Computed values

Compound; Space group; Functional; net magnetic moment μ [μB per atom]
GdCoSi3; Pm-3m, cubic; r2SCAN; 0.00
Rb2AgBiI6; P-3m1, trigonal; r2SCAN+rVV10; 0.00